Task: estimate the RPBE on rescaled r2SCAN geometries result for B trapped at a vacancy of Si in titanium disilicide [Cmcm] (lowest-energy Si site, B coordinated by 2 Si and 6 Ti, vacancy formation energy included, B from B2H6 with H2 released, Si referenced to the pure element) (remark: not checked against measurements).
Answer: heat of solution without zero-point correction 0.53 eV and impurity solution energy after r2SCAN zero-point correction 0.19 eV

Task: estimate the ωB97M-V/SMD//B3LYP-D4 result for HF2⁻-induced splitting of Hf(OH)3-OHf(OH)3 (HfO2 model cluster) at its Hf–O bond under aqueous conditions (3 additional explicit water molecules, 1 M etchant, pathway in which the metal first binds the incoming group) (remark: this method missed its lab check; the metal has fewer neighbors than in many solids, so may react far more easily than its film; the metal may hold too few waters; ωB97M-V's barriers on metals are below measured ones; forms with a further bridge, which can be much lower, were left out).
Answer: effective activation Gibbs energy at 25 °C (maximum rise above the lowest preceding minimum, reactants included) 60.6 kJ/mol and log10 of the Eyring rate constant per bond (s⁻¹) at 25 °C and 1 M etchant 2.2

Q: What does HSE give for a Mn atom occupying a Ga lattice site in zinc-blende gallium phosphide (charge 0, spin 2, about C3v symmetry, nucleus: P with 4 Ga at 2.36 Å, 5.98 Å from the atom with the most spin, mean of 3 alike) (remark: the isotropic part lacks core polarization)?
A: The isotropic ³¹P hyperfine coupling constant is 0.34 MHz and the b(³¹P) (A∥ = a + 2b) is -2.75 MHz.

Task: estimate the HISS result for interstitial B near the interface of amorphous SiO2 on amorphous InGaZnO4 (0.6 Å into the amorphous SiO2 from interface 2, bonded to 3 O at charge +3, bonded to 3 O at charge +1) (remark: one site in one model; shallow levels aren't counted; includes a wider rearrangement of the stack; the defect moves or rebonds away from this site).
Answer: charge state stable throughout the band gap of amorphous InGaZnO4 3 e

Q: What does r2SCAN+rVV10 give for the reaction N-AlMe(OiPr)* + NH2 → N-Al(OiPr)(CH2)* + NH3 (hydrogen abstraction by a radical; following N-H* + AlMe2(OiPr) → N-AlMe(OiPr)* + CH4; the grafted Al is bonded to one N and one NH2 of the surface) on NH2/H-terminated AlN(10-10) (one NH2 per surface Al, one H per surface N) (in-plane supercell area of 0.93 nm²) (remark: not checked against measurements)?
A: The adsorption energy prior to reaction (negative values indicate binding) is -0.42 eV.

Task: estimate the rev-vdW-DF2 result for Ni(tmeda)Cl2 adsorbed on Al-terminated Ni2Al3(10-11) (tmeda: tetramethylethylenediamine).
Answer: maximum Ni–Cl bond distance in the adsorbate 2.54 angstrom

Task: estimate the transition-state theory on r2SCAN+rVV10 with rev-vdW-DF2's prefactor result for a single F adatom on bare RuAl(110) (remark: this method missed its lab check on barriers; the program warned about an electronic state; the slab's magnetism may be an artefact).
Answer: single-path hopping rate in the second most favorable direction at 25 °C 93 s⁻¹, single-path hopping rate in the second most favorable direction at 100 °C 11000 s⁻¹, single-path hopping rate in the second most favorable direction at 250 °C 2.6e+06 s⁻¹ and single-path hopping rate in the second most favorable direction at 400 °C 5.3e+07 s⁻¹

Task: estimate the B3LYP-D4/C-PCM result for the first intermediate of Si-Ge bond rupture in Si(OH)F2-GeH3 (cluster representation of SiGe) by F⁻ in water (3 further explicit waters, etchant at 1 mol/L, associative path; at this point: adduct).
Answer: Si–Ge distance to the leaving group 2.393 angstrom